Q: What does PBE give for PdCo2Fe3 (Cmmm)?
A: The density of states within about 0.2 eV of the Fermi energy is 0.947 states/eV per atom, the electron spin polarization in an energy window around E_F is -72.12 % and the largest local magnetic moment (spin contribution) is 2.943 μB.

Q: What does r²SCAN+D4 give for NaGaSSe (P-6m2)?
A: The density of states within about 0.2 eV of the Fermi energy is 0.465 states/eV per atom.

Q: What does vdW-DF-C09 give for Zr2Hf3CN4 (Immm) (biaxial ε_∥ = +3.6%, (001) plane)?
A: The density of states within about 0.2 eV of the Fermi energy is 0.285 states/eV per atom.

Q: What does PBEsol give for Ni4YLuSi4 (C2/m)?
A: The density of states within about 0.2 eV of the Fermi energy is 0.603 states/eV per atom.

Task: estimate the PBE+D3(BJ) result for CuSiO3 (Pmn21) (at 1 GPa).
Answer: density of states within about 0.2 eV of the Fermi energy 0.369 states/eV per atom

Task: estimate the PBEsol+SOC result for Al6Ti2Ta (C222).
Answer: density of states within about 0.2 eV of the Fermi energy 1.086 states/eV per atom

Q: What does LDA give for NiAgSbCl (R3m)?
A: The density of states within about 0.2 eV of the Fermi energy is 0.559 states/eV per atom and the mean Fermi velocity ⟨v_F⟩ is 3.422 10⁵ m/s.

Task: estimate the WC result for Ca3Hf3Pb2C2 (P-4m2) (on the lattice of Ca3Hf3Sn2C2).
Answer: density of states within about 0.2 eV of the Fermi energy 0.538 states/eV per atom

Q: What does PBE+D3(BJ) give for hcp Cd (P63/mmc)?
A: The density of states within about 0.2 eV of the Fermi energy is 0.298 states/eV per atom and the mean Fermi velocity ⟨v_F⟩ is 11.66 10⁵ m/s.

Task: estimate the PBEsol result for ordered W0.25Mo0.75 (P2/m) (uniaxially strained by +4.5% along [100]).
Answer: density of states within about 0.2 eV of the Fermi energy 0.587 states/eV per atom, mean Fermi velocity ⟨v_F⟩ 6.727 10⁵ m/s, ΔE vs. the undeformed cell 26.96 meV atom⁻¹ and applied uniaxial stress (σ > 0 for tension) 12.48 GPa

Task: estimate the PBEsol result for Ni3PdGe2Si2 (Pm) (uniaxial strain ∥ [001]: +3%, transverse dimensions constant) (remark: doubtful: the k-mesh, or the interpolation on it, may be too coarse).
Answer: density of states within about 0.2 eV of the Fermi energy 0.331 states/eV per atom

Task: estimate the r2SCAN result for MgFeGe (P-62m).
Answer: density of states within about 0.2 eV of the Fermi energy 0.563 states/eV per atom, electron spin polarization in an energy window around E_F -37.03 % and largest local magnetic moment (spin contribution) 2.606 μB

Q: What does RPBE give for PtAgCu2 (C2/m)?
A: The density of states within about 0.2 eV of the Fermi energy is 0.352 states/eV per atom and the mean Fermi velocity ⟨v_F⟩ is 7.378 10⁵ m/s.

Task: estimate the PBEsol result for Pt2Fe5Ni (Cmmm).
Answer: density of states within about 0.2 eV of the Fermi energy 0.908 states/eV per atom, electron spin polarization in an energy window around E_F -50.52 % and largest local magnetic moment (spin contribution) 2.785 μB

Task: estimate the LDA (VWN) result for PbGeSe3 (R3m).
Answer: density of states within about 0.2 eV of the Fermi energy 0.464 states/eV per atom

Q: What does PBE give for Hf2ZrTiN4 (Cm) (+0.8% biaxial strain in the (001) plane)?
A: The density of states within about 0.2 eV of the Fermi energy is 0.390 states/eV per atom, the ΔE vs. the undeformed cell is 2.099 meV atom⁻¹ and the mean biaxial stress (tension positive) is 4.091 GPa.